DFT results

Formula & Space group & System & Functional & Remark & Result & measured \\
\hline
orthorhombic CaN$_3$Ti$_2$ & Immm & - & r2SCAN meta-GGA & - & atomic volume 11.9 Å³ per atom & - \\
hexagonal Mn(0001) surface & P6$_3$/mmc & 4.0 Å thin film & WC & - & N(E) within ~0.2 eV of E$_F$ 1.321 states/eV per atom & - \\
Hg2Zn6S5Se3 & R3m & - & PBEsol0 & - & calculated widest band gap in the vicinity of the Fermi level 1.408 eV; calculated energy separation between the highest filled and lowest empty states 1.408 eV & - \\
Ga7AlN5As3 & Cm & neutral As vacancy (site 3 of 3), 32-atom cell & r2SCAN meta-GGA & - & average outward displacement of the defect's nearest neighbors -0.441 angstrom; maximum displacement of a host atom from its unrelaxed position 1.479 angstrom & - \\
monoclinic BiISe & P2$_1$/m & atomically thin sheet, 1-layer & PBEsol+D3(BJ) & - & ionization energy 6.05 eV & BiISe (Pnma): ionisation energy 6.3 eV (approximate; BiOI contamination observed on sample surface) \\
monoclinic ordered Sn$_{0.5}$Ge$_{0.5}$ & P2$_1$ & neutral germanium-site vacancy (V$_\text{Ge}$) (site 1 of 3), 24-atom cell, Sn-rich growth conditions & DFT-LDA & doubtful: it includes the strain energy of another functional's geometry & E$_{form}$ 1.58 eV & - \\
V9Ir & C2/m & (010) surface, 4.2 Å film & r2SCAN meta-GGA & - & E$_{surf}$ 2.88 J/m² & - \\
Hf2Nb2TiC5 & R3m & neutral Hf vacancy (site 1 of 2), 40-atom cell, from the pure elements & r2SCAN meta-GGA & - & E$_{form}$ 7.52 eV & - \\
monoclinic Al$_3$As$_2$BiGaP & Cm & - & HSE06 hybrid DFT & - & Debye temperature (elastic) 338.1 K & - \\
tetragonal Al$_2$AuCuSe$_4$ & I$\bar{4}$ & - & PET-OMAD-S (machine-learned potential) & - & formation energy per atom -0.51 eV per atom & - \\
rhombohedral AlBN$_2$ & R3m & - & HSE06 hybrid DFT & - & calculated minimum direct band gap 5.380 eV & - \\
MnFe7B8 & Cm & - & PET-OMat-S (machine-learned potential) & - & atomic volume 8.0 Å³ per atom & - \\